W4PtCuAl10 (Fmmm)
functional: PBEsol
density of states within about 0.4 eV of the Fermi level: 0.353 states/eV per atom